Calculations on cubic scandium mononitride with optB88-vdW yield a calculated energy separation between the highest filled and lowest empty states of 0.000 eV.

With DFT-PBE, we obtain for Cd substituting for Ga (site 2 of 2) in Al3Ga2InSb6 (P3m1) (1 in 6) a calculated energy separation between the highest filled and lowest empty states of 0.000 eV.

Calculations on O substituting for F (1-fold site) in a sheet of VF4 (vanadium tetrafluoride) (12.5% O) with PBE+U yield a calculated energy separation between the highest filled and lowest empty states of 2.516 eV.

Calculations on the neutral N vacancy in sinoite (disilicon dinitride oxide) (30-atom cell) with B3LYP yield a calculated energy separation between the highest filled and lowest empty states of 2.137 eV, a net spin magnetic moment per cell of 1 μB and a largest on-site spin moment of 0.055 μB.

Calculations on a neutral Pb-on-Sn antisite defect in SnPbTe2 (Cmmm) (under -1% of biaxial strain in the (110) plane ({100} on the underlying cubic axes), 32-atom cell) with DFT (r2SCAN) yield a calculated energy separation between the highest filled and lowest empty states of 0.000 eV.

Calculations on ZnHgCdSe3 (Imm2) with DFT-PBEsol yield a calculated energy separation between the highest filled and lowest empty states of 0.041 eV.

With DFT-PBE, we obtain for Pb substituting for Ni (site 1 of 2) in TiNi2MnO6 (R3) (1 in 8) a calculated energy separation between the highest filled and lowest empty states of 0.282 eV.

With DFT-PBEsol, we obtain for Pb substituting for Ga in In3GaAs4 (R3m) (1 in 4) a calculated energy separation between the highest filled and lowest empty states of 0.000 eV.

With DFT-PBE, we obtain for the neutral Sn vacancy in ordered Sn0.125Ge0.875 (I-42m) (32-atom cell) a calculated energy separation between the highest filled and lowest empty states of 0.000 eV.

With hybrid DFT (HSE06), we obtain for a neutral O vacancy (site 2 of 3) in TiSi3O8 (C2/m) (36-atom cell) a calculated energy separation between the highest filled and lowest empty states of 1.745 eV.

With DFT-PBE, we obtain for neutral interstitial Te in sylvanite AgAuTe4 (24-atom cell) a calculated energy separation between the highest filled and lowest empty states of 0.000 eV.

Calculations on a neutral Ga-on-Te antisite defect in GaSrLi3Te4 (P-43m) (36-atom cell) with HSE06+D3(BJ) yield a calculated energy separation between the highest filled and lowest empty states of 0.000 eV and a largest on-site spin moment of 0.072 μB.

Calculations on the neutral Sb vacancy (next to 4 In) in Al2In4As3Sb3 (P1) (24-atom cell) with DFT (LDA) yield a calculated energy separation between the highest filled and lowest empty states of 0.000 eV.

With PBEsol0, we obtain for P substituting for Se (site 2 of 3) in SnSSe (P3m1) (1 in 12) a calculated energy separation between the highest filled and lowest empty states of 0.418 eV and a largest on-site spin moment of 0.217 μB.

With WC, we obtain for B substituting for Si (site 5 of 6) in ordered Si0.5Ge0.5 (P3m1) (16.7% B) a calculated energy separation between the highest filled and lowest empty states of 0.000 eV.

With DFT (LDA), we obtain for Se substituting for Sb in GaAlAsSb (P3m1) (under -2% of biaxial strain in the (0001) plane (on the ordered crystal's own axes), 1 in 9) a calculated energy separation between the highest filled and lowest empty states of 0.000 eV.

Calculations on N substituting for O (next to 1 Ge and 2 Hf) in HfGeO4 (hafnium germanate) (Cmmm) (12.5% N) with DFT (LDA) yield a calculated energy separation between the highest filled and lowest empty states of 0.000 eV.

Calculations on Pb substituting for In in 2H-AgInO2 (P63/mmc) (1 in 8) with SCAN yield a calculated energy separation between the highest filled and lowest empty states of 0.000 eV.

With LDA (VWN), we obtain for As substituting for S (site 2 of 3) in ordered SnS1.5Se0.5 (C2/m) (16.7% As) a calculated energy separation between the highest filled and lowest empty states of 0.000 eV.

Calculations on a neutral Se-on-Sb antisite defect (next to 3 Se and 3 Te) in BiSb3Se3Te3 (P1) (30-atom cell) with r²SCAN+D3(BJ) yield a calculated energy separation between the highest filled and lowest empty states of 0.000 eV.

With DFT (r2SCAN), we obtain for the neutral As vacancy (next to 4 Ga) in Ga2In2PAs3 (R3m) (32-atom cell) a calculated energy separation between the highest filled and lowest empty states of 0.000 eV.

With DFT-PBEsol, we obtain for HgCd7Se6Te2 (Amm2) a calculated energy separation between the highest filled and lowest empty states of 0.141 eV.

Calculations on B substituting for Si (site 1 of 3) in ordered Sn0.1Ge0.6Si0.3 (Cm) (1 in 9) with DFT-PBEsol yield a calculated energy separation between the highest filled and lowest empty states of 0.000 eV.

With DFT-PBEsol, we obtain for Se substituting for S in CdHgSTe (R3m) (1 in 7) a calculated energy separation between the highest filled and lowest empty states of 0.000 eV.

With optB88-vdW, we obtain for La substituting for Hf in SnHfS4 (P2/m) (under +1.5% of biaxial strain in the (100) plane ({0001} on the underlying hexagonal axes), 1 in 4) a calculated energy separation between the highest filled and lowest empty states of 0.000 eV.

With DFT-PBEsol, we obtain for a neutral La vacancy in LaPtSb (F-43m) (24-atom cell) a calculated energy separation between the highest filled and lowest empty states of 0.000 eV and a calculated largest eigenvalue gap in the neighborhood of the Fermi level of 0.378 eV.

With PBE+D3(BJ), we obtain for ordered Sn0.2Ge0.8 (Cm) a calculated energy separation between the highest filled and lowest empty states of 0.000 eV.

With DFT (LDA), we obtain for the neutral Si vacancy in B20 cobalt monosilicide (P2_13) (32-atom cell) a calculated energy separation between the highest filled and lowest empty states of 0.000 eV.

Calculations on Br substituting for Te in tetragonal InTe (I4/mcm) (25% Br) with DFT-PBEsol yield a calculated energy separation between the highest filled and lowest empty states of 0.000 eV.

With PBE+D3, we obtain for Sb substituting for Ge (site 2 of 5) in ordered Ge2.5Si0.5N4 (Pm) (1 in 10) a calculated energy separation between the highest filled and lowest empty states of 0.000 eV.

With DFT-PBEsol, we obtain for Ga4PAs2Sb (P3m1) a calculated energy separation between the highest filled and lowest empty states of 0.000 eV.

Calculations on the neutral Te vacancy (site 2 of 3) in ordered MoSe0.5Te1.5 (P3m1) (24-atom cell) with B3LYP (remark: doubtful: the run may have ended in a false, metastable or unconverged electronic or spin state) yield a calculated energy separation between the highest filled and lowest empty states of 0.000 eV, a net spin magnetic moment per cell of 0.500 μB and a largest on-site spin moment of 0.232 μB.